Simulation summary

* LuCuSn (P63/mmc, hexagonal), r²SCAN geometry: PBEsol + Boltzmann transport with a constant mean free path (remark: not checked against measurements) [ρ(B) − ρ(0)]/ρ(0) (orbital, B ⊥ J, mean of three axes, Bλ = 100 T nm) 1.4 %, [ρ(B) − ρ(0)]/ρ(0) (orbital, B ⊥ J, mean of three axes, Bλ = 1000 T nm) 45 %, relative resistivity change from orbital motion in a longitudinal magnetic field, averaged over three axes at Bℓ = 100 T nm 0.34 %, relative resistivity change from orbital motion in a longitudinal magnetic field, averaged over three axes at Bℓ = 1000 T nm 7.1 %
* IrTe2 (P-3m1), r2SCAN structure: r²SCAN with spin–orbit coupling + Boltzmann transport with a constant mean free path (remark: not checked against measurements; without dispersion, so weakly bound layers or chains may lie too far apart) [ρ(B) − ρ(0)]/ρ(0) (orbital, B ⊥ J, mean of three axes, Bλ = 100 T nm) 0.45 %, [ρ(B) − ρ(0)]/ρ(0) (orbital, B ⊥ J, mean of three axes, Bλ = 1000 T nm) 21 %, relative resistivity change from orbital motion in a longitudinal magnetic field, averaged over three axes at Bℓ = 100 T nm 0.48 %, relative resistivity change from orbital motion in a longitudinal magnetic field, averaged over three axes at Bℓ = 1000 T nm 25 %
* LaTe2 (Pma2), r2SCAN structure, axes b < a < c: LAK + Boltzmann transport with a constant mean free path (remark: not checked against measurements; without dispersion, so weakly bound layers or chains may lie too far apart; its Fermi surface is small, so slight doping could change this greatly) [ρ(B) − ρ(0)]/ρ(0) (orbital, B ⊥ J, mean of three axes, Bλ = 100 T nm) 8.3 %, [ρ(B) − ρ(0)]/ρ(0) (orbital, B ⊥ J, mean of three axes, Bλ = 1000 T nm) 210 %, relative resistivity change from orbital motion in a longitudinal magnetic field, averaged over three axes at Bℓ = 100 T nm 0.24 %, relative resistivity change from orbital motion in a longitudinal magnetic field, averaged over three axes at Bℓ = 1000 T nm 2.5 %
* Na2CdPb (F-43m, cubic), r²SCAN geometry: PBEsol + Boltzmann transport with a constant mean free path (remark: not checked against measurements) [ρ(B) − ρ(0)]/ρ(0) (orbital, B ⊥ J, mean of three axes, Bλ = 100 T nm) 3.8 %, [ρ(B) − ρ(0)]/ρ(0) (orbital, B ⊥ J, mean of three axes, Bλ = 1000 T nm) 120 %, relative resistivity change from orbital motion in a longitudinal magnetic field, averaged over three axes at Bℓ = 100 T nm 3.9 %, relative resistivity change from orbital motion in a longitudinal magnetic field, averaged over three axes at Bℓ = 1000 T nm 70 %
* HfIrGe (Pnma), r2SCAN structure, axes b < a < c: LAK + Boltzmann transport with a constant mean free path (remark: not checked against measurements) [ρ(B) − ρ(0)]/ρ(0) (orbital, B ⊥ J, mean of three axes, Bλ = 100 T nm) 1.0 %, [ρ(B) − ρ(0)]/ρ(0) (orbital, B ⊥ J, mean of three axes, Bλ = 1000 T nm) 34 %, relative resistivity change from orbital motion in a longitudinal magnetic field, averaged over three axes at Bℓ = 100 T nm 0.76 %, relative resistivity change from orbital motion in a longitudinal magnetic field, averaged over three axes at Bℓ = 1000 T nm 20 %
* B20 PdGa, r²SCAN geometry: r²SCAN with spin–orbit coupling + Boltzmann transport with a constant mean free path (remark: not checked against measurements) [ρ(B) − ρ(0)]/ρ(0) (orbital, B ⊥ J, mean of three axes, Bλ = 100 T nm) 2.4 %, [ρ(B) − ρ(0)]/ρ(0) (orbital, B ⊥ J, mean of three axes, Bλ = 1000 T nm) 74 %, relative resistivity change from orbital motion in a longitudinal magnetic field, averaged over three axes at Bℓ = 100 T nm 0.65 %, relative resistivity change from orbital motion in a longitudinal magnetic field, averaged over three axes at Bℓ = 1000 T nm 11 %
* Zr3Te (I-4), r2SCAN structure: HSE06 + Boltzmann transport with a constant mean free path (remark: not checked against measurements) [ρ(B) − ρ(0)]/ρ(0) (orbital, B ⊥ J, mean of three axes, Bλ = 100 T nm) 2.9 %, [ρ(B) − ρ(0)]/ρ(0) (orbital, B ⊥ J, mean of three axes, Bλ = 1000 T nm) 85 %, relative resistivity change from orbital motion in a longitudinal magnetic field, averaged over three axes at Bℓ = 100 T nm 1.3 %, relative resistivity change from orbital motion in a longitudinal magnetic field, averaged over three axes at Bℓ = 1000 T nm 20 %
* CaCdSn (P-62m), r2SCAN structure: r²SCAN with spin–orbit coupling + Boltzmann transport with a constant mean free path (remark: not checked against measurements) [ρ(B) − ρ(0)]/ρ(0) (orbital, B ⊥ J, mean of three axes, Bλ = 100 T nm) 3.4 %, [ρ(B) − ρ(0)]/ρ(0) (orbital, B ⊥ J, mean of three axes, Bλ = 1000 T nm) 120 %, relative resistivity change from orbital motion in a longitudinal magnetic field, averaged over three axes at Bℓ = 100 T nm 1.2 %, relative resistivity change from orbital motion in a longitudinal magnetic field, averaged over three axes at Bℓ = 1000 T nm 21 %
* CsAgCl3 (I4/mmm, tetragonal), r²SCAN geometry: PBEsol + Boltzmann transport with a constant mean free path (remark: not checked against measurements; without dispersion, so weakly bound layers or chains may lie too far apart) [ρ(B) − ρ(0)]/ρ(0) (orbital, B ⊥ J, mean of three axes, Bλ = 100 T nm) 1.6 %, [ρ(B) − ρ(0)]/ρ(0) (orbital, B ⊥ J, mean of three axes, Bλ = 1000 T nm) 55 %, relative resistivity change from orbital motion in a longitudinal magnetic field, averaged over three axes at Bℓ = 100 T nm 0.39 %, relative resistivity change from orbital motion in a longitudinal magnetic field, averaged over three axes at Bℓ = 1000 T nm 7.3 %
* KHgAs (P63/mmc, hexagonal), r²SCAN geometry: HSE06 + Boltzmann transport with a constant mean free path (remark: not checked against measurements; without dispersion, so weakly bound layers or chains may lie too far apart; its Fermi surface is small, so slight doping could change this greatly; it has a gap, or nearly one, in some functional, so may be no metal) [ρ(B) − ρ(0)]/ρ(0) (orbital, B ⊥ J, mean of three axes, Bλ = 100 T nm) 9.4 %, [ρ(B) − ρ(0)]/ρ(0) (orbital, B ⊥ J, mean of three axes, Bλ = 1000 T nm) 380 %, relative resistivity change from orbital motion in a longitudinal magnetic field, averaged over three axes at Bℓ = 100 T nm 1.3 %, relative resistivity change from orbital motion in a longitudinal magnetic field, averaged over three axes at Bℓ = 1000 T nm 7.8 %
* La2MgNi2 (P4/mbm, tetragonal), r²SCAN geometry: PBEsol + Boltzmann transport with a constant mean free path (remark: not checked against measurements) [ρ(B) − ρ(0)]/ρ(0) (orbital, B ⊥ J, mean of three axes, Bλ = 100 T nm) 2.2 %, [ρ(B) − ρ(0)]/ρ(0) (orbital, B ⊥ J, mean of three axes, Bλ = 1000 T nm) 46 %, relative resistivity change from orbital motion in a longitudinal magnetic field, averaged over three axes at Bℓ = 100 T nm 1.4 %, relative resistivity change from orbital motion in a longitudinal magnetic field, averaged over three axes at Bℓ = 1000 T nm 27 %
* L12 Pt3Ga, r²SCAN geometry: HSE06 + Boltzmann transport with a constant mean free path (remark: not checked against measurements; the lattice has imaginary phonons at 295 K in one or more functionals) [ρ(B) − ρ(0)]/ρ(0) (orbital, B ⊥ J, mean of three axes, Bλ = 100 T nm) 0.71 %, [ρ(B) − ρ(0)]/ρ(0) (orbital, B ⊥ J, mean of three axes, Bλ = 1000 T nm) 30 %, relative resistivity change from orbital motion in a longitudinal magnetic field, averaged over three axes at Bℓ = 100 T nm 0.54 %, relative resistivity change from orbital motion in a longitudinal magnetic field, averaged over three axes at Bℓ = 1000 T nm 25 %
* TaRuTe4 (Pmn21, orthorhombic), r2SCAN-relaxed structure, a < b < c: r²SCAN with spin–orbit coupling + Boltzmann transport with a constant mean free path (remark: not checked against measurements; without dispersion, so weakly bound layers or chains may lie too far apart) [ρ(B) − ρ(0)]/ρ(0) (orbital, B ⊥ J, mean of three axes, Bλ = 100 T nm) 3.1 %, [ρ(B) − ρ(0)]/ρ(0) (orbital, B ⊥ J, mean of three axes, Bλ = 1000 T nm) 110 %, relative resistivity change from orbital motion in a longitudinal magnetic field, averaged over three axes at Bℓ = 100 T nm 1.1 %, relative resistivity change from orbital motion in a longitudinal magnetic field, averaged over three axes at Bℓ = 1000 T nm 13 %
* BaMg2Sn2 (P4/nmm, tetragonal), r²SCAN geometry: LAK + Boltzmann transport with a constant mean free path (remark: not checked against measurements) [ρ(B) − ρ(0)]/ρ(0) (orbital, B ⊥ J, mean of three axes, Bλ = 100 T nm) 4.4 %, [ρ(B) − ρ(0)]/ρ(0) (orbital, B ⊥ J, mean of three axes, Bλ = 1000 T nm) 130 %, relative resistivity change from orbital motion in a longitudinal magnetic field, averaged over three axes at Bℓ = 100 T nm 1.2 %, relative resistivity change from orbital motion in a longitudinal magnetic field, averaged over three axes at Bℓ = 1000 T nm 7.9 %
* Zr2PdH2 (I4/mmm, tetragonal), r²SCAN geometry: r²SCAN with spin–orbit coupling + Boltzmann transport with a constant mean free path (remark: not checked against measurements) [ρ(B) − ρ(0)]/ρ(0) (orbital, B ⊥ J, mean of three axes, Bλ = 100 T nm) 1.1 %, [ρ(B) − ρ(0)]/ρ(0) (orbital, B ⊥ J, mean of three axes, Bλ = 1000 T nm) 38 %, relative resistivity change from orbital motion in a longitudinal magnetic field, averaged over three axes at Bℓ = 100 T nm 0.44 %, relative resistivity change from orbital motion in a longitudinal magnetic field, averaged over three axes at Bℓ = 1000 T nm 12 %
* ZrSb (P213), r2SCAN structure: LAK + Boltzmann transport with a constant mean free path (remark: not checked against measurements) [ρ(B) − ρ(0)]/ρ(0) (orbital, B ⊥ J, mean of three axes, Bλ = 100 T nm) 0.75 %, [ρ(B) − ρ(0)]/ρ(0) (orbital, B ⊥ J, mean of three axes, Bλ = 1000 T nm) 25 %, relative resistivity change from orbital motion in a longitudinal magnetic field, averaged over three axes at Bℓ = 100 T nm 0.16 %, relative resistivity change from orbital motion in a longitudinal magnetic field, averaged over three axes at Bℓ = 1000 T nm 3.7 %